Relaxed structures from a DFT study of interstitial Mg in Ge4Se3S (P-1)

They can include metastable forms and reference structures, such as a clean host or a free molecule. Learned potentials proposed many of the starting structures, and made any amorphous part.

A periodic cell (Ge32MgS8Se24, charge +2), relaxed in r2SCAN+rVV10 with forces of up to 0.17 eV/Å left:
65
Lattice="-11.7588 0.0165 -0.0215 3.5389 -2.9523 -10.8487 -3.7098 -11.5476 0.0072" pbc="T T T"
Ge -3.906 -10.373 -10.453
Ge -1.32 -7.286 -10.35
Ge -11.742 -13.491 -9.513
Ge -5.842 -13.465 -9.52
Ge -7.052 -7.634 -9.513
Se 0.017 -11.004 -9.43
Ge -9.247 -10.583 -9.447
Ge -4.552 -4.826 -9.396
Ge 1.336 -4.716 -9.422
Se -6.061 -10.924 -9.294
Se -3.632 -8.003 -9.297
Se -1.2 -5.034 -9.255
Se -8.348 -13.844 -9.211
Se -2.475 -13.728 -9.151
Se -9.531 -8.059 -9.215
Se -7.078 -5.13 -9.173
Mg -1.809 -9.639 -8.431
S -9.995 -5.148 -7.064
S -8.828 -10.956 -7.037
Se -6.533 -8.01 -6.97
S -4.088 -5.118 -6.997
Se -7.603 -2.162 -6.996
Se -1.687 -2.215 -7.006
Se -0.661 -7.998 -6.823
Ge -8.78 -13.358 -6.715
S -2.941 -10.916 -6.724
Ge -6.422 -10.584 -6.729
Ge -9.925 -7.58 -6.725
Ge -1.673 -4.777 -6.714
Ge -7.63 -4.704 -6.709
Ge -2.863 -13.343 -6.613
Ge -4.027 -7.509 -6.625
Ge -12.646 -10.286 -5.608
Ge -7.706 -7.128 -4.544
Ge -5.335 -4.086 -4.282
Ge -4.435 -9.815 -4.151
Ge -1.995 -6.873 -4.18
Ge -10.135 -9.809 -4.147
Ge -11.317 -3.963 -4.112
Ge -8.944 -1.206 -4.08
Ge -3.1 -1.194 -4.135
Se -10.143 -12.337 -3.794
Se -4.308 -12.334 -3.764
S -7.725 -9.458 -3.839
Se -5.287 -6.593 -3.846
Se -11.248 -6.499 -3.816
S -3.016 -3.619 -3.797
S -2.041 -9.304 -3.68
S -8.93 -3.613 -3.741
Se -10.703 -9.39 -1.663
Se -2.397 -6.487 -1.656
Se -8.417 -6.435 -1.737
Se -6.03 -3.554 -1.671
Se -4.816 -9.455 -1.642
Se -11.844 -3.596 -1.592
Se -9.397 -0.728 -1.598
Se -3.538 -0.709 -1.608
Ge -7.314 -9.745 -1.454
Ge -2.578 -3.979 -1.425
Ge -8.57 -3.905 -1.363
Ge -13.159 -9.779 -1.25
Ge -4.833 -6.967 -1.276
Ge -10.916 -6.864 -1.315
Ge -6.047 -0.99 -1.292
Ge -0.16 -1.066 -1.241

A periodic cell (Ge32MgS8Se24), relaxed in r2SCAN+rVV10 with forces of up to 0.11 eV/Å left:
65
Lattice="-11.7588 0.0165 -0.0215 3.5389 -2.9523 -10.8487 -3.7098 -11.5476 0.0072" pbc="T T T"
Ge -4.756 -4.546 -10.094
Ge -5.975 -13.401 -9.647
Ge -7 -7.478 -9.549
Ge -11.821 -13.415 -9.439
Ge -3.513 -10.598 -9.39
Ge -1.091 -7.759 -9.448
Ge 1.376 -4.853 -9.377
Se -8.455 -13.723 -9.331
Ge -9.328 -10.47 -9.327
Se -9.527 -7.887 -9.314
Se -7.167 -4.942 -9.319
Se -2.566 -13.812 -9.242
Se -0.121 -10.89 -9.205
Se -3.607 -8.072 -9.194
Se -1.139 -5.22 -9.22
Se -6.03 -10.926 -9.132
S -4.017 -5.142 -7.31
Se -6.676 -7.599 -7.069
Se -1.707 -2.345 -7.118
S -3.032 -10.974 -7.027
S -9.041 -10.451 -6.991
Se -0.653 -8.087 -6.959
S -10.055 -5.176 -7.044
Mg -5.33 -3.085 -6.915
Se -7.747 -2.202 -6.943
Ge -2.896 -13.367 -6.757
Ge -9.852 -7.748 -6.76
Ge -1.701 -4.874 -6.761
Ge -0.629 -10.612 -6.734
Ge -4.196 -7.467 -6.735
Ge -7.776 -4.823 -6.663
Ge -6.61 -10.42 -6.65
Ge -7.48 -12.731 -6.093
Ge -8.864 -1.315 -4.434
Ge -10.275 -9.741 -4.183
Ge -7.93 -6.932 -4.155
Ge -11.34 -4.047 -4.177
Ge -4.408 -9.785 -4.12
Ge -2.055 -7.035 -4.116
Ge -5.345 -4.007 -4.084
Se -10.109 -12.295 -3.927
S -8.917 -3.695 -3.885
S -7.878 -9.359 -3.824
S -2.022 -9.448 -3.76
Se -11.297 -6.561 -3.813
Se -5.388 -6.515 -3.826
Ge -2.914 -1.429 -3.809
Se -4.267 -12.351 -3.736
S -2.967 -3.748 -3.619
Se -10.791 -9.407 -1.661
Se -5.982 -3.593 -1.671
Se -9.426 -0.761 -1.718
Se -4.942 -9.378 -1.614
Se -2.462 -6.6 -1.581
Se -8.368 -6.499 -1.634
Se -11.775 -3.675 -1.632
Se -3.623 -0.679 -1.591
Ge -8.51 -3.967 -1.492
Ge -13.307 -9.772 -1.389
Ge -7.453 -9.633 -1.448
Ge -6.14 -1.072 -1.442
Ge -10.875 -6.878 -1.289
Ge -4.981 -6.866 -1.287
Ge -2.508 -4.108 -1.192
Ge -0.116 -1.19 -1.154

A periodic cell (Ge32MgS8Se24, charge +1, atomic moments summing to 0.6 μB), relaxed in r2SCAN+rVV10:
65
Lattice="-11.7588 0.0165 -0.0215 3.5389 -2.9523 -10.8487 -3.7098 -11.5476 0.0072" pbc="T T T"
Ge -4.752 -4.552 -10.129
Ge -6.002 -13.37 -9.643
Ge -6.991 -7.539 -9.591
Ge -11.839 -13.438 -9.46
Ge -1.083 -7.739 -9.468
Ge -3.515 -10.594 -9.393
Ge -9.384 -10.491 -9.401
Ge 1.354 -4.847 -9.389
Se -8.466 -13.738 -9.312
Se -9.514 -7.912 -9.323
Se -7.133 -5.02 -9.272
Se -2.575 -13.822 -9.219
Se -6.061 -10.882 -9.169
Se -0.164 -10.921 -9.214
Se -3.588 -8.074 -9.197
Se -1.157 -5.201 -9.219
S -4.01 -5.186 -7.281
Se -6.597 -7.765 -7.063
Se -1.737 -2.298 -7.101
S -3.052 -10.956 -7.028
S -9.105 -10.501 -7.049
Se -0.658 -8.081 -6.971
S -10.087 -5.184 -7.044
Mg -5.319 -3.132 -6.937
Se -7.733 -2.241 -6.936
Ge -6.748 -10.362 -6.763
Ge -9.88 -7.736 -6.772
Ge -1.702 -4.856 -6.751
Ge -2.923 -13.345 -6.737
Ge -0.644 -10.606 -6.735
Ge -4.098 -7.527 -6.722
Ge -7.824 -4.799 -6.639
Ge -7.505 -12.723 -5.998
Ge -8.836 -1.327 -4.457
Ge -10.268 -9.733 -4.163
Ge -11.332 -4.041 -4.173
Ge -4.4 -9.771 -4.106
Ge -2.046 -7.022 -4.112
Ge -7.936 -6.913 -4.139
Ge -5.339 -4.003 -4.081
Se -10.08 -12.294 -3.931
S -8.902 -3.702 -3.891
S -2.028 -9.431 -3.757
S -7.879 -9.345 -3.826
Se -11.289 -6.559 -3.824
Se -5.39 -6.503 -3.829
Se -4.225 -12.333 -3.702
Ge -2.853 -1.393 -3.743
S -2.955 -3.708 -3.618
Se -5.971 -3.589 -1.682
Se -9.402 -0.751 -1.713
Se -10.786 -9.401 -1.648
Se -4.942 -9.363 -1.619
Se -2.465 -6.575 -1.587
Se -8.366 -6.493 -1.623
Se -11.756 -3.677 -1.625
Se -3.606 -0.664 -1.554
Ge -7.453 -9.615 -1.451
Ge -8.502 -3.964 -1.499
Ge -13.301 -9.761 -1.385
Ge -6.126 -1.07 -1.448
Ge -10.878 -6.866 -1.307
Ge -4.982 -6.846 -1.294
Ge -2.494 -4.086 -1.183
Ge -0.076 -1.196 -1.125

A periodic cell (Ge32MgS8Se24, charge +2), relaxed in r2SCAN+rVV10 with forces of up to 0.14 eV/Å left:
65
Lattice="-11.7588 0.0165 -0.0215 3.5389 -2.9523 -10.8487 -3.7098 -11.5476 0.0072" pbc="T T T"
Ge -11.772 -13.405 -9.622
Ge -5.84 -13.424 -9.553
Ge -7.045 -7.554 -9.569
Ge -9.294 -10.578 -9.471
Ge -1.059 -7.6 -9.528
Ge 1.292 -4.745 -9.504
Ge -3.405 -10.579 -9.425
Ge -4.62 -4.716 -9.413
Se -8.368 -13.769 -9.222
Se -2.501 -13.778 -9.227
Se -5.927 -10.894 -9.189
Se -0.06 -10.885 -9.248
Se -9.484 -8.02 -9.223
Se -1.215 -5.093 -9.17
Se -7.103 -5.077 -9.148
Se -3.51 -8.055 -8.982
S -8.848 -10.934 -7.056
S -2.947 -10.903 -7.058
S -10.029 -5.112 -7.113
Se -7.645 -2.135 -7.082
Se -6.489 -8.033 -6.966
Se -0.628 -7.979 -6.994
Se -1.705 -2.179 -7.041
S -4.014 -5.09 -6.901
Ge -8.858 -13.306 -6.756
Ge -12.324 -10.534 -6.75
Ge -9.939 -7.496 -6.782
Ge -2.899 -13.307 -6.708
Ge -6.445 -10.638 -6.698
Ge -1.542 -4.688 -6.657
Ge -7.712 -4.629 -6.681
Ge -4.035 -7.481 -6.24
Ge -7.821 -7.361 -4.899
Ge -4.952 -4.021 -4.884
Ge -12.732 -12.626 -4.142
Ge -6.785 -12.646 -4.13
Ge -10.258 -9.85 -4.142
Ge -4.256 -9.726 -4.073
Ge 0.366 -3.975 -4.133
Ge -1.929 -6.971 -4.047
S -9.069 -3.461 -4.017
S -7.846 -9.512 -3.916
Se -5.315 -6.533 -3.905
S -2.877 -3.537 -3.878
Se -10.205 -12.378 -3.818
Se -4.278 -12.249 -3.822
Se -11.188 -6.492 -3.817
S -1.894 -9.361 -3.702
Mg -7.302 -4.904 -3.311
Se -10.684 -9.358 -1.634
Se -4.849 -9.374 -1.623
Se -2.405 -6.448 -1.592
Se -11.82 -3.557 -1.616
Se -9.404 -0.735 -1.61
Se -3.574 -0.674 -1.639
Ge -7.398 -9.657 -1.473
Se -8.292 -6.434 -1.487
Se -5.962 -3.619 -1.486
Ge -2.606 -3.907 -1.426
Ge -13.189 -9.745 -1.346
Ge -4.875 -6.869 -1.272
Ge -10.785 -6.815 -1.304
Ge -6.086 -1.083 -1.313
Ge -0.154 -1.043 -1.312
Ge -8.145 -4.188 -0.308

A periodic cell (Ge32MgS8Se24, charge +2), relaxed in r2SCAN+rVV10 with forces of up to 0.12 eV/Å left:
65
Lattice="-11.7588 0.0165 -0.0215 3.5389 -2.9523 -10.8487 -3.7098 -11.5476 0.0072" pbc="T T T"
Ge -5.926 -13.364 -9.733
Ge -11.796 -13.381 -9.579
Ge -9.362 -10.605 -9.563
Ge -6.926 -7.629 -9.635
Ge -3.404 -10.611 -9.453
Ge -4.524 -4.837 -9.509
Ge -1.085 -7.603 -9.434
Ge 1.299 -4.733 -9.386
Se -8.378 -13.821 -9.32
Se -5.96 -10.872 -9.313
Se -3.537 -8.063 -9.27
Se -7.061 -5.117 -9.271
Se -0.118 -10.879 -9.215
Se -9.412 -8.069 -9.166
Se -1.203 -5.108 -9.181
Se -2.506 -13.77 -9.122
S -8.892 -10.872 -7.186
Se -6.566 -7.974 -7.113
S -4.126 -5.17 -7.132
Se -1.687 -2.269 -7.142
S -2.988 -10.89 -7.043
Se -0.706 -7.977 -6.967
S -9.975 -5.04 -7.006
Se -7.588 -2.202 -7.048
Ge -8.867 -13.236 -6.947
Ge -6.486 -10.49 -6.842
Ge -12.361 -10.507 -6.713
Ge -4.049 -7.567 -6.749
Ge -7.565 -4.759 -6.732
Ge -1.758 -4.83 -6.692
Ge -2.892 -13.266 -6.601
Ge -10.047 -7.356 -6.299
Ge -3.158 -1.464 -5.222
Ge -2.073 -6.931 -4.171
Ge -5.59 -4.001 -4.185
Ge -11.246 -3.917 -4.194
S -3.214 -3.649 -4.209
Ge -8.927 -1.144 -4.185
Ge -10.176 -9.765 -4.142
Ge -4.391 -9.815 -4.117
Ge -7.871 -7.001 -4.124
Se -10.083 -12.283 -3.871
Se -11.276 -6.483 -3.917
Se -5.39 -6.542 -3.862
Se -4.192 -12.316 -3.798
S -7.81 -9.397 -3.811
S -1.991 -9.331 -3.806
S -8.888 -3.56 -3.838
Mg -2.152 -2.329 -2.523
Se -10.742 -9.34 -1.668
Se -8.314 -6.449 -1.664
Se -5.895 -3.601 -1.67
Se -9.255 -0.64 -1.658
Se -4.885 -9.401 -1.62
Se -2.467 -6.575 -1.582
Se -11.802 -3.594 -1.63
Ge -13.265 -9.643 -1.458
Ge -7.383 -9.686 -1.418
Ge -10.785 -6.827 -1.376
Ge -8.423 -3.91 -1.448
Se -3.602 -0.639 -1.401
Ge -4.983 -6.88 -1.331
Ge -6.046 -1.085 -1.347
Ge 0.124 -1.046 -1.141
Ge -2.419 -4.379 -0.378

A periodic cell (Ge32MgS8Se24, charge +1, atomic moments summing to 0.6 μB), relaxed in r2SCAN+rVV10:
65
Lattice="-11.7588 0.0165 -0.0215 3.5389 -2.9523 -10.8487 -3.7098 -11.5476 0.0072" pbc="T T T"
Ge -11.815 -13.401 -9.534
Ge -5.934 -13.369 -9.46
Ge -7.024 -7.615 -9.465
Ge -1.128 -7.646 -9.466
Ge -9.346 -10.53 -9.388
Ge -3.507 -10.487 -9.443
Ge 1.276 -4.821 -9.384
Se -2.545 -13.821 -9.223
Se -5.994 -10.853 -9.152
Se -0.116 -10.903 -9.188
Se -9.515 -8.001 -9.165
Se -3.628 -7.947 -9.151
Se -7.217 -5.114 -9.162
Se -1.275 -5.132 -9.154
Se -8.427 -13.621 -9.141
Mg -4.764 -4.582 -8.748
S -3.031 -10.911 -7.063
S -8.935 -10.788 -6.993
Se -0.706 -8.003 -6.955
S -10.077 -5.11 -7.002
Se -7.639 -2.212 -7.004
Se -1.741 -2.226 -6.952
Se -6.545 -7.96 -6.948
Ge -2.963 -13.317 -6.766
Ge -8.804 -13.184 -6.666
Ge -0.665 -10.54 -6.726
Ge -9.957 -7.538 -6.674
S -3.919 -5.262 -6.658
Ge -7.699 -4.786 -6.677
Ge -6.534 -10.477 -6.649
Ge -3.994 -7.687 -6.601
Ge -1.54 -4.778 -6.622
Ge -8.919 -1.303 -4.656
Ge -5.21 -4.162 -4.39
Ge -10.289 -9.697 -4.13
Ge -7.874 -7.002 -4.149
Ge 0.401 -4.009 -4.094
Ge -3.084 -1.229 -4.136
Se -10.179 -12.288 -4.018
Ge -4.421 -9.734 -4.042
Ge -2.051 -6.926 -4.033
S -8.911 -3.624 -3.939
Se -4.327 -12.299 -3.757
S -7.898 -9.405 -3.799
Se -5.337 -6.654 -3.799
Se -11.277 -6.519 -3.77
S -2.903 -3.632 -3.765
S -2.042 -9.324 -3.698
Se -9.563 -0.557 -1.928
Se -5.812 -3.783 -1.82
Ge -8.324 -3.978 -1.671
Ge -5.975 -1.334 -1.724
Se -10.786 -9.41 -1.615
Se -4.972 -9.409 -1.553
Se -8.301 -6.592 -1.606
Se -11.754 -3.609 -1.595
Se -3.623 -0.689 -1.588
Se -2.467 -6.469 -1.544
Ge -13.312 -9.595 -1.356
Ge -7.515 -9.643 -1.401
Ge -2.546 -3.941 -1.357
Ge -10.805 -6.869 -1.262
Ge -4.982 -6.862 -1.259
Ge -0.233 -1.126 -1.263
Ge -8.056 -1.739 -0.459

A periodic cell (Ge32MgS8Se24, charge +1, atomic moments summing to 0.6 μB), relaxed in r2SCAN+rVV10:
65
Lattice="-11.7588 0.0165 -0.0215 3.5389 -2.9523 -10.8487 -3.7098 -11.5476 0.0072" pbc="T T T"
Ge -7.011 -7.652 -9.662
Ge -5.794 -13.485 -9.587
Ge -11.678 -13.49 -9.467
Ge -1.136 -7.679 -9.538
Ge 1.359 -4.763 -9.482
Ge -9.189 -10.637 -9.36
Ge -4.487 -4.838 -9.441
Se -5.825 -10.939 -9.285
Se -3.61 -8.039 -9.251
Se -1.171 -5.168 -9.267
Se -8.307 -13.847 -9.248
Se -2.446 -13.779 -9.176
Ge -3.327 -10.583 -9.247
Se -9.454 -8.075 -9.249
Se -7.03 -5.164 -9.238
Se 0.105 -11.022 -8.875
Se -6.448 -8.095 -7.092
S -4.073 -5.161 -7.062
S -9.948 -5.13 -7.123
Se -1.71 -2.23 -7.068
S -8.718 -10.996 -7.032
Se -0.706 -7.883 -7.025
Se -7.537 -2.289 -6.999
S -3.064 -10.875 -6.878
Ge -6.332 -10.663 -6.753
Ge -3.952 -7.573 -6.752
Ge -9.939 -7.522 -6.779
Ge -7.567 -4.795 -6.77
Ge -2.924 -13.338 -6.655
Ge -1.678 -4.774 -6.735
Ge -4.992 -1.875 -6.739
Ge -0.799 -10.307 -6.127
Ge -7.671 -7.145 -4.883
Ge -2.095 -6.83 -4.174
Ge -5.434 -4.022 -4.152
Ge -12.719 -12.528 -4.117
Ge -4.345 -9.78 -4.135
Ge -10.156 -9.73 -4.145
Ge 0.376 -3.849 -4.138
Ge -3.104 -1.217 -4.135
Se -11.336 -6.425 -3.953
Se -4.274 -12.338 -3.851
S -7.76 -9.44 -3.917
S -1.928 -9.304 -3.901
S -8.989 -3.343 -3.899
Se -10.18 -12.243 -3.835
Se -5.424 -6.584 -3.776
S -3.04 -3.642 -3.816
Se -8.608 -6.135 -2.262
Se -10.694 -9.266 -1.686
Se -2.27 -6.411 -1.663
Se -5.979 -3.59 -1.684
Se -11.825 -3.522 -1.67
Se -3.501 -0.732 -1.664
Se -4.709 -9.587 -1.624
Ge -8.526 -3.716 -1.557
Se -9.418 -0.577 -1.642
Ge -13.192 -9.625 -1.489
Ge -7.25 -9.55 -1.549
Ge -6.492 -6.973 -1.494
Ge -11.015 -6.731 -1.43
Ge -2.578 -3.898 -1.436
Ge -5.977 -1.064 -1.342
Ge -0.19 -0.959 -1.327
Mg -4.167 -7.343 -0.327

A periodic cell (Ge32MgS8Se24), relaxed in r2SCAN+rVV10:
65
Lattice="-11.7588 0.0165 -0.0215 3.5389 -2.9523 -10.8487 -3.7098 -11.5476 0.0072" pbc="T T T"
Ge -1.196 -7.604 -9.835
Ge -6.946 -7.648 -9.508
Ge -11.688 -13.483 -9.377
Ge -5.805 -13.396 -9.373
Ge -9.294 -10.614 -9.38
Ge -3.485 -10.459 -9.389
Ge 1.316 -4.816 -9.353
Ge -4.619 -4.73 -9.352
Se -9.442 -8.063 -9.263
Se -8.343 -13.73 -9.205
Se -5.98 -10.834 -9.189
Se -3.635 -7.935 -9.176
Se -7.166 -5.099 -9.222
Se -2.439 -13.834 -9.102
Se -0.061 -10.974 -9.136
Se -1.208 -5.147 -9.141
Se -0.495 -8.085 -7.24
S -8.843 -10.904 -7.012
S -3.012 -10.837 -7.013
Se -6.667 -7.963 -6.99
S -9.932 -5.267 -7.033
S -4.582 -4.932 -6.949
Se -7.47 -2.261 -6.9
Se -1.716 -2.23 -6.94
Ge -9.714 -7.698 -6.774
Ge -1.786 -5.951 -6.826
Ge -8.684 -13.314 -6.709
Ge -3.03 -13.251 -6.683
Ge -0.651 -10.583 -6.663
Ge -6.463 -10.495 -6.693
Ge -4.081 -7.294 -6.654
Ge -7.088 -4.806 -6.664
Ge 0.037 -4.782 -5.601
Ge -10.192 -9.671 -4.111
Ge -4.345 -9.699 -4.096
Ge -7.923 -6.866 -4.09
Ge -3.105 -1.174 -4.095
Ge -8.748 -1.107 -4.125
Ge -2.075 -7.021 -3.976
Ge -5.417 -3.924 -4.035
Se -11.341 -6.655 -3.947
Se -5.401 -6.462 -3.765
Mg 0.606 -2.999 -3.84
Se -10.025 -12.205 -3.731
S -1.987 -9.392 -3.704
S -7.83 -9.281 -3.735
S -3.022 -3.585 -3.741
S -8.769 -3.467 -3.749
Se -4.321 -12.247 -3.632
Se -4.871 -9.355 -1.588
Se -10.742 -9.275 -1.611
Se -8.364 -6.376 -1.604
Se -9.38 -0.65 -1.569
Se -3.516 -0.636 -1.56
Se -2.465 -6.446 -1.532
Se -11.871 -3.532 -1.487
Se -5.916 -3.533 -1.53
Ge -7.394 -9.643 -1.359
Ge -10.843 -6.724 -1.363
Ge -2.611 -3.88 -1.365
Ge -8.459 -3.818 -1.39
Ge -13.241 -9.687 -1.333
Ge -4.962 -6.848 -1.266
Ge -6.007 -0.978 -1.217
Ge -0.111 -1.042 -1.06

A periodic cell (Ge32MgS8Se24, charge +1, atomic moments summing to 0.5 μB), relaxed in r2SCAN+rVV10 with forces of up to 0.12 eV/Å left:
65
Lattice="-11.7588 0.0165 -0.0215 3.5389 -2.9523 -10.8487 -3.7098 -11.5476 0.0072" pbc="T T T"
Ge -3.565 -10.474 -9.964
Ge -11.714 -13.484 -9.555
Ge -1.096 -7.664 -9.559
Ge -5.852 -13.356 -9.546
Ge -9.291 -10.578 -9.498
Ge -7.02 -7.692 -9.511
Ge 1.362 -4.824 -9.488
Se -3.601 -8.013 -9.393
Ge -4.484 -4.833 -9.402
Se -2.455 -13.851 -9.265
Se -0.036 -10.958 -9.273
Se -9.522 -8.041 -9.286
Se -8.345 -13.808 -9.231
Se -5.958 -10.84 -9.193
Se -7.009 -5.154 -9.222
Se -1.159 -5.127 -9.247
S -2.869 -10.986 -7.33
Mg -4.348 -9.058 -7.172
S -9.047 -10.935 -7.069
S -9.957 -5.158 -7.12
Se -1.669 -2.133 -7.056
Se -6.697 -7.987 -6.969
Se -0.731 -7.999 -7.048
Se -7.622 -2.244 -7.043
S -3.965 -4.936 -6.934
Ge -2.885 -13.353 -6.774
Ge -12.319 -10.52 -6.809
Ge -9.955 -7.568 -6.791
Ge -8.844 -13.362 -6.722
Ge -7.582 -4.787 -6.747
Ge -1.556 -4.64 -6.744
Ge -6.854 -10.457 -6.377
Ge -3.782 -6.898 -5.704
Ge -8.01 -6.996 -4.375
Ge -10.29 -9.785 -4.18
Ge -11.278 -3.962 -4.165
Ge -8.98 -1.192 -4.188
Ge -4.256 -9.778 -4.083
Ge -5.434 -3.837 -4.149
Ge -3.071 -1.146 -4.135
S -7.867 -9.394 -3.939
Ge -1.873 -6.985 -3.921
Se -5.432 -6.432 -3.861
Se -10.179 -12.311 -3.848
Se -4.254 -12.278 -3.834
Se -11.168 -6.521 -3.837
S -8.907 -3.599 -3.814
S -3.032 -3.549 -3.802
S -1.888 -9.376 -3.724
Se -4.862 -9.353 -1.677
Se -8.291 -6.522 -1.746
Se -11.829 -3.578 -1.673
Se -5.943 -3.592 -1.662
Se -10.667 -9.418 -1.65
Se -9.362 -0.744 -1.65
Se -3.523 -0.675 -1.646
Ge -7.392 -9.697 -1.495
Se -2.449 -6.427 -1.549
Ge -8.454 -3.977 -1.414
Ge -2.593 -3.849 -1.417
Ge -13.167 -9.792 -1.325
Ge -4.911 -6.848 -1.286
Ge -6.034 -1.064 -1.325
Ge -0.102 -1.081 -1.302
Ge -10.742 -6.906 -1.249

A periodic cell (Ge72MgS18Se54, charge +2), relaxed in r2SCAN+rVV10:
145
Lattice="7.2487 8.5952 -10.8559 7.1351 8.7137 10.8612 10.3895 -8.62 10.8881" pbc="T T T"
S 5.496 6.335 -7.045
Se 7.887 9.226 -6.99
Ge 7.875 6.602 -6.694
Ge 10.43 9.672 -6.571
Ge 7.544 4.596 -4.083
Ge 13.414 4.59 -4.074
Ge 10.051 7.568 -4.1
Se 9.045 10.789 -3.924
S 11.49 13.782 -3.911
Se 10.071 5.02 -3.812
S 12.431 7.95 -3.76
Se 10.595 2.131 -1.608
Se 4.715 2.157 -1.585
Se 13.008 5.041 -1.581
Se 7.093 5.106 -1.608
Se 9.476 7.94 -1.639
Se 11.935 10.841 -1.61
Ge 6.941 7.677 -1.492
Ge 11.713 13.38 -1.475
Ge 2.197 1.83 -1.385
Ge 8.072 1.79 -1.369
Ge 13.913 1.798 -1.391
Ge 12.865 7.589 -1.387
Ge 9.421 10.478 -1.388
Ge 4.6 4.7 -1.324
Ge 10.493 4.66 -1.311
Ge 17.766 1.087 1.332
Ge 16.694 6.852 1.313
Ge 6.022 1.065 1.392
Ge 11.916 1.058 1.358
Ge 8.471 3.92 1.448
Ge 14.314 3.938 1.397
Ge 10.841 6.821 1.352
Ge 13.277 9.683 1.43
Ge 15.636 12.599 1.353
Se 8.332 6.464 1.636
Se 10.749 9.358 1.63
Se 13.123 12.224 1.63
Se 9.413 0.698 1.689
Se 15.298 0.665 1.672
Se 5.936 3.599 1.678
Se 11.805 3.585 1.661
Se 17.699 3.592 1.719
Se 14.196 6.467 1.657
Se 16.624 9.374 1.667
Se 15.538 15.137 1.673
Se 3.513 0.714 1.757
S 8.903 3.576 3.829
S 14.738 3.559 3.795
Se 17.117 6.527 3.832
S 7.854 9.325 3.809
S 13.688 9.335 3.811
S 4.113 -2.211 3.854
S 9.998 -2.186 3.902
Se 6.452 0.724 3.897
Se 12.351 0.704 3.905
S 3.137 3.562 3.904
Se 5.41 6.505 3.855
Se 11.235 6.503 3.864
Se 10.17 12.243 3.869
Se 16.02 12.263 3.871
Ge 14.809 1.167 4.094
Ge 7.938 6.911 4.138
Ge 19.628 6.915 4.118
Ge 10.242 9.69 4.123
Ge 12.691 12.613 4.133
Ge 12.415 -1.87 4.203
Ge 6.495 -1.831 4.212
Ge 8.97 1.162 4.195
Ge 5.6 3.986 4.18
Ge 11.291 3.96 4.169
Ge 17.081 4.017 4.164
Ge 13.752 6.918 4.163
Ge 16.062 9.706 4.17
Ge 18.534 12.669 4.199
Ge 16.928 1.337 5.964
Ge 19.81 4.628 5.952
Ge 13.362 4.753 6.735
Ge 15.756 7.641 6.746
Ge 12.043 -4.011 6.84
Ge 14.441 -1.082 6.774
Ge 8.679 -0.99 6.767
Ge 5.14 1.782 6.778
Ge 11.048 1.784 6.773
Ge 7.597 4.778 6.777
Ge 9.912 7.563 6.791
Ge 12.373 10.519 6.778
Ge 18.26 10.461 6.76
S 15.683 5.255 6.886
Se 8.7 -3.556 7.041
S 16.868 -0.811 6.954
Se 7.653 2.219 7.044
Se 13.577 2.205 7.045
Se 18.303 7.902 7.041
Se 12.44 7.965 7.042
Se 14.551 -3.614 7.066
S 11.068 -0.648 7.101
S 9.972 5.145 7.118
S 14.751 10.896 7.119
S 20.641 10.872 7.104
Mg 17.425 3.769 7.594
Se 9.201 -6.432 9.309
Se 11.617 -3.539 9.315
Se 8.143 -0.668 9.257
Se 14.028 -0.664 9.265
Se 10.585 2.224 9.267
Se 7.009 5.129 9.257
Se 12.97 5.085 9.257
Se 9.464 8.009 9.284
Se 15.358 7.967 9.263
Se 21.202 7.964 9.278
Se 16.434 2.225 9.408
Se 18.784 5.08 9.384
Ge 11.5 -0.98 9.47
Ge 8.075 1.872 9.545
Ge 10.451 4.766 9.488
Ge 12.852 7.613 9.54
Ge 18.655 7.597 9.544
Ge 6.941 7.657 9.525
Ge 9.101 -3.89 9.55
Ge 13.932 1.904 9.552
Ge 16.571 4.515 10.576
Ge 15.379 -1.783 12.247
Ge 12.957 -4.659 12.332
Ge 17.789 0.999 12.332
Ge 11.897 1.091 12.313
Ge 14.231 4.008 12.323
Ge 20.227 3.992 12.255
Ge 22.593 6.809 12.344
Ge 10.815 6.883 12.342
Ge 16.675 6.883 12.403
Se 12.851 -2.145 12.521
Se 11.739 3.629 12.543
Se 15.262 0.749 12.574
Se 14.159 6.538 12.587
Se 20.065 6.515 12.574
Se 17.723 3.56 12.686
S 12.359 0.707 14.712
Se 14.642 3.653 14.806
Ge 14.756 1.083 15.066
Ge 17.111 4.15 15.251
Ge 14.426 -0.983 17.648
Ge 16.888 1.938 17.691
Se 16.947 -0.598 17.917
S 19.267 2.288 18.008
